## RuSi in P4/nmm, on the lattice of PtSi
DFT-PBEsol results
net magnetic moment μ: 0.12 μB/atom